Crystal, Space group, System, Method, Remark, Result
CrBiO4, C2/c, -, mBEEF, -, net magnetic moment μ 0.17 μB/atom
CsNa2H3, Immm, -, MACE-MPA-0 (machine-learned potential), without LO-TO splitting, highest Γ-point phonon frequency 901 cm^-1
AgI₃, R3̄m, -, PET-MAD-S 1.6 (machine-learned potential), without LO-TO splitting, highest Γ-point phonon frequency 134 cm^-1
Nb₄CuIn, I422, -, SCAN+rVV10, -, average volume per atom 17.6 A^3/atom
Ti₄MoWAl₆, C2/m, "+1.6% strain along the [010] axis, no transverse cell relaxation", DFT-r2SCAN, -, DOS within ~0.4 eV of EF 0.580 states/eV per atom; E_strained − E_unstrained 2.832 meV/atom; uniaxial stress (tension positive) 3.732 GPa
SrLaCu, Cmcm, -, MACE-MPA-0 (machine-learned potential), doubtful: it relaxed to a cell whose proportions differ from the given one's by over 8%; without LO-TO splitting, highest Γ-point phonon frequency 144 cm^-1
Ni2AuIn, P4/mmm, -, DFT-PBEsol, -, elastic tensor component C33 210.2 GPa; elastic tensor component C44 98.61 GPa; VRH Poisson's ratio 0.325; polycrystalline P-wave velocity 4.550 km s⁻¹; vt (polycrystal) 2.316 km s⁻¹; elastic Debye temperature θD 319.5 K
Cd₄S₃Te, Amm2, -, DFT-PBEsol, -, minimum optical phonon frequency ω_min at the Γ point (imaginary modes negative) 27.50 cm^-1
HfVSi2O7, C2, -, DFT-PBEsol, -, minimum optical phonon frequency ω_min at the Γ point (imaginary modes negative) 125.9 cm^-1
CdPb₃Te₄, Pmm2, keeping the CdHg₃Te₄ lattice, DFT-PBEsol, -, DOS within ~0.2 eV of EF 0.462 states/eV per atom
Zr₂Cu₄ZnAl, P3̄m1, -, PET-OMat-S (machine-learned potential), -, K0 123 GPa
Sc4In2O, I4/mmm, -, MACE-MPA-0 (machine-learned potential), -, minimum optical phonon frequency ω_min at the Γ point (imaginary modes negative) 79.63 cm^-1